SnOs₄Ti₂Ge [P4/mmm] was studied in r²SCAN, where its ρ_calc equals 14.68 g/cm3, its decomposition energy (negative if stable) equals 63 meV/atom and its atomization energy per atom equals 6.48 eV atom⁻¹.
lutetium oxyhydroxide (LuO(OH)) [Amm2] was studied in r²SCAN, where its magnetization M equals 0.00 μ_B/atom.
Ga₃CuNd₂ [P6/mmm] was studied in r²SCAN, where its ρ_calc equals 7.20 g/cm3, its decomposition energy (negative if stable) equals 13 meV/atom and its total DOS at the Fermi energy equals 0.64 per eV per atom.
Within r2SCAN+rVV10, a (1 1 2)-oriented CuAu-ordered copper gallium disulfide surface is found to have a specific surface energy of 0.70 J m⁻².